DFT results

Calculations on a (100) slab of Y$_{2}$Mo$_{2}$Ge$_{2}$C in C2/m (4.6 Å film) with r²SCAN yield a surface energy σ of 2.33 J/m^2.
With HSE06, we obtain for the (11-20) surface of GaAlP2 in R-3m (3.8 Å film) a surface energy σ of 0.81 J/m^2.
With PBEsol, we obtain for a (11$\bar{2}$0) slab of CdZn$_{2}$S$_{2}$Se in R3m (5.9 Å film) a surface energy σ of 0.37 J/m^2.
Calculations on the (100) surface of Ti2Ag in I4/mmm (4.4 Å film) with EAM (force field) yield a surface energy σ of 1.40 J/m^2.
Calculations on the (100) surface of PdCu8 in I4/mmm (11.5 Å film) with r²SCAN yield a surface energy σ of 1.81 J/m^2.
Calculations on a (110) slab of GaAlSb$_{2}$ in Pca2$_{1}$ (10.6 Å film) with TPSS (remark: doubtful: it includes the strain energy of another functional's geometry) yield a surface energy σ of 0.65 J/m^2.
Calculations on a (10$\bar{1}$0) slab of HfRh$_{3}$Ge$_{2}$ in P6$_{3}$/mmc (3.7 Å film) with r2SCAN+SOC (remark: doubtful: it includes the strain energy of another functional's geometry) yield a surface energy σ of 1.87 J/m^2.
With MACE-MPA-0 (machine-learned potential), we obtain for a (11$\bar{2}$0) slab of Co$_{2}$PtNiCu$_{4}$ in P3m1 (6.4 Å film) a surface energy σ of 1.71 J/m^2.
With LDA, we obtain for the (11-20) surface of V4W in R-3m (8.5 Å film) (remark: doubtful: it includes the strain energy of another functional's geometry) a surface energy σ of 2.94 J/m^2.
Calculations on a (11$\bar{2}$0) slab of Ta$_{4}$AuC$_{2}$As in P$\bar{6}$m2 (4.8 Å film) with PET-OMat-S (machine-learned potential) yield a surface energy σ of 2.16 J/m^2.
Calculations on a (100) slab of VO$_{2}$ in I4/m (15.0 Å film) with PBEsol yield a surface energy σ of 0.53 J/m^2.
Calculations on a (110) slab of Ti$_{8}$C$_{2}$N$_{3}$ in C2/m (5.1 Å film) with PET-OMAD-S (machine-learned potential) yield a surface energy σ of 2.37 J/m^2.
Calculations on the (110) surface of Mg5ZnGa4 in P4/mmm (7.0 Å film) with HSE06 (remark: doubtful: it includes the strain energy of another functional's geometry) yield a surface energy σ of 0.64 J/m^2.
Calculations on a (10$\bar{1}$0) slab of La$_{3}$CoAl$_{3}$Si$_{2}$ in P$\bar{6}$2m (6.1 Å film) with LDA (remark: doubtful: it includes the strain energy of another functional's geometry) yield a surface energy σ of 1.26 J/m^2.
With PBEsol, we obtain for a (110) slab of Mg$_{2}$YAg in F$\bar{4}$3m (7.4 Å film) a surface energy σ of 1.00 J/m^2.
Calculations on a (100) slab of SrSeO$_{3}$ in P2$_{1}$/m (16.9 Å film) with r2SCAN+D3(BJ) (remark: doubtful: it includes the strain energy of another functional's geometry) yield a surface energy σ of 0.80 J/m^2.
With r2SCAN+SOC, we obtain for the (100) surface of SrAuCuSi2 in I-4m2 (8.5 Å film) a surface energy σ of 1.05 J/m^2.
Calculations on a (110) slab of RbSb$_{2}$ in C2/m (4.0 Å film) with HISS (remark: doubtful: it includes the strain energy of another functional's geometry) yield a surface energy σ of 0.36 J/m^2.
Calculations on a (11$\bar{2}$0) slab of CdAlSbSe in R3m (6.5 Å film) with mBEEF (remark: doubtful: it includes the strain energy of another functional's geometry) yield a surface energy σ of 0.47 J/m^2.
With r²SCAN, we obtain for a (11$\bar{2}$0) slab of MgGeSb$_{2}$ in P3m1 (8.9 Å film) a surface energy σ of 0.31 J/m^2.
Calculations on a (001) slab of KSbF$_{6}$ in Fm$\bar{3}$m (4.5 Å film) with PBEsol+D3(BJ) yield a surface energy σ of 0.15 J/m^2.
Calculations on a (100) slab of SrCuNiF$_{6}$ in C2 (5.4 Å film) with PBEsol yield a surface energy σ of 0.37 J/m^2.
Calculations on a (11$\bar{2}$0) slab of In$_{3}$Te in R$\bar{3}$m (8.2 Å film) with HSE06 (remark: doubtful: it includes the strain energy of another functional's geometry) yield a surface energy σ of 0.28 J/m^2.
Calculations on a (100) slab of ZrMn$_{2}$B$_{2}$ in I4/mmm (10.1 Å film) with HISS (remark: doubtful: it includes the strain energy of another functional's geometry) yield a surface energy σ of 1.73 J/m^2.
With r²SCAN, we obtain for the (110) surface of NiAlS2 in I-42d (5.5 Å film) (remark: doubtful: it includes the strain energy of another functional's geometry) a surface energy σ of 0.47 J/m^2.
Calculations on the (110) surface of IrPtSi in F-43m (11.9 Å film) with PET-OMAD-S (machine-learned potential) yield a surface energy σ of 2.29 J/m^2.
Calculations on the (010) surface of alpha-PbO2 in Pbcn (11.9 Å film) with LDA (remark: doubtful: it includes the strain energy of another functional's geometry) yield a surface energy σ of 1.34 J/m^2.
Calculations on a (001) slab of Au$_{2}$Cu in I4/mmm (22.9 Å film) with HSEsol+SOC (remark: doubtful: it includes the strain energy of another functional's geometry) yield a surface energy σ of 1.03 J/m^2.
Calculations on a (100) slab of YbMn$_{2}$Ge$_{2}$ in I4/mmm (5.8 Å film) with HISS (remark: doubtful: it includes the strain energy of another functional's geometry) yield a surface energy σ of 1.26 J/m^2.
Calculations on a (010) slab of RuPtO$_{4}$ in P2$_{1}$/c (4.5 Å film) with r2SCAN+SOC (remark: doubtful: it includes the strain energy of another functional's geometry) yield a surface energy σ of 1.69 J/m^2.
With SevenNet-l3i5 (machine-learned potential), we obtain for a (100) slab of Rb$_{2}$KOCl in Cmcm (4.1 Å film) a surface energy σ of 0.15 J/m^2.
Calculations on a (100) slab of TaVSi in P4/nmm (12.3 Å film) with r²SCAN yield a surface energy σ of 2.95 J/m^2.